Computed values

At the r2SCAN+rVV10 level, an unsupported 8-cation-layer (011) slab cleaved from ferroelectric o-ZrO2 (Pca21) (c-axis polarization, per 38 Å² cell: 2 extra OH⁻ on the positive side, 2 extra H⁺ on the negative side) (remark: not checked against measurements) shows a mean bond length in cation layer 1 (counted from the polarization's positive face) of 2.095 Å, a mean bond length in cation layer 2 (counted from the polarization's positive face) of 2.143 Å, a mean bond length in cation layer 3 (counted from the polarization's positive face) of 2.146 Å, a mean bond length in cation layer 4 (counted from the polarization's positive face) of 2.159 Å, a mean bond length in cation layer 5 (counted from the polarization's positive face) of 2.161 Å and a mean bond length in cation layer 6 (counted from the polarization's positive face) of 2.152 Å. According to r2SCAN+rVV10, a freestanding Hf0.5Zr0.5O2 membrane with (110) faces and 4 cation layers, derived from the tetragonal P42/nmc polymorph (Miller indices referred to a 3.6 × 3.6 × 5.2 Å cell, alternating Hf and Zr planes, 2 H2O adsorbed per 26 Å² cell on each surface) (remark: not checked against measurements) has a mean bond length in cation layer 1 (counted from the surface, mean of both faces) of 2.191 Å and a mean bond length in cation layer 2 (counted from the surface, mean of both faces) of 2.134 Å. At the r2SCAN+rVV10 level, free-standing HfO2(111) (cubic P-43m parent phase, thickness of 5 cation layers) (at -1.5% biaxial strain, bare, held to its symmetry) (remark: not checked against measurements; keeps its phase only while its symmetry is held) shows a mean bond length in cation layer 1 (counted from the polarization's positive face) of 2.166 Å, a mean bond length in cation layer 2 (counted from the polarization's positive face) of 2.159 Å, a mean bond length in cation layer 3 (counted from the polarization's positive face) of 2.159 Å, a mean bond length in cation layer 4 (counted from the polarization's positive face) of 2.156 Å and a mean bond length in cation layer 5 (counted from the polarization's positive face) of 2.162 Å.